Calculated properties

[r²SCAN] ScAgGa (P-6m2): a-axis lattice constant = 4.480 Å, lattice parameter c = 3.170 Å, volumetric mass density = 6.707 g/cc, avg. NN distance rNN = 2.735 Å
[SevenNet-0 (machine-learned potential)] TaTiCN (No. 160): V/N = 10.5 Å^3/atom
[PET-OMAD-S (machine-learned potential)] BeMgSi2As4 (No. 121): bulk modulus K = 69 GPa
[r²SCAN] YTi3B8 (P6/mmm): formation enthalpy = -0.90 eV atom⁻¹
[r²SCAN] MgHg3SeTe3 (No. 160) (remark: without LO-TO splitting): top zone-centre optical mode = 256 cm-1
[PET-OMat-S (machine-learned potential)] Nb2Mo4RuPt (No. 47): formation enthalpy = -0.12 eV atom⁻¹
[r²SCAN] K2PbSb2 (No. 72) (remark: without LO-TO splitting): top zone-centre optical mode = 152 cm-1
[PBEsol] Na3Mg2BiO6 (No. 12): lowest q = 0 optical phonon frequency ν_opt (minus sign if imaginary) = 150.4 cm-1
[PBEsol] CoSbTe (No. 198) (remark: doubtful: the gap is so narrow that the bands may be inverted): CBM effective mass = 1.26 mₑ
[r²SCAN] SrCaSn4Se6 (No. 12) (remark: doubtful): CBM effective mass = 0.18 mₑ
[PBEsol] Zn2InAl3O8 (No. 166) (remark: without LO-TO splitting): top zone-centre optical mode = 690 cm-1
[HSE06] Zr2TiNbN4 (No. 139) (remark: doubtful: it includes the strain energy of another functional's geometry): formation enthalpy = -1.60 eV atom⁻¹
[r²SCAN] Sr2SSe (No. 160): V/N = 29.4 Å^3/atom
[r²SCAN] Ga4In2PSb5 (No. 156), biaxial ε∥ = -2.4%, (11-20) plane: lowest q = 0 optical phonon frequency ν_opt (minus sign if imaginary) = 24.44 cm-1
[LDA] Ba2AuP (No. 166) (remark: doubtful: it includes the strain energy of another functional's geometry): formation enthalpy = -0.78 eV atom⁻¹
[MACE-MPA-0 (machine-learned potential)] Cu2Zn4GeSi (No. 187): isotropic shear modulus μ (Hill approximation) = 12.24 GPa, Hill-averaged Young's modulus = 35.14 GPa, C11 = 119.9 GPa, C12 = 104.6 GPa, C13 = 59.34 GPa, C33 = 136.7 GPa
[r²SCAN] MgZn4Te5 (I-4): V/N = 29.6 Å^3/atom
[PET-OMAD-S (machine-learned potential)] SrAu5 (No. 216): formation enthalpy = -0.40 eV atom⁻¹
[r²SCAN] HfCoGe2 (No. 129), biaxial ε∥ = +4.5%, (110) plane: lowest q = 0 optical phonon frequency ν_opt (minus sign if imaginary) = 77.97 cm-1
[PET-MAD-S 1.6 (machine-learned potential)] Mg2Cd2SeTe3 (No. 38): V/N = 32.6 Å^3/atom
[HSE06+D3(BJ)] Ti2PS2 (C2/m): V/N = 16.4 Å^3/atom
[r²SCAN] BeNa2I3Br (No. 8): isotropic shear modulus μ (Hill approximation) = 4.89 GPa, Hill-averaged Young's modulus = 12.54 GPa, Poisson's ratio (Voigt–Reuss–Hill average) = 0.282, longitudinal sound speed in the polycrystalline material = 2.162 km s⁻¹, transverse elastic wave velocity in the polycrystal = 1.192 km s⁻¹
[MACE-MPA-0 (machine-learned potential)] NaCdGaTe3 (No. 8) (remark: without LO-TO splitting): top zone-centre optical mode = 195 cm-1
[r²SCAN] AlN (No. 160), at a pressure of 7.5 GPa: dilatation ΔV/V = -3.255 %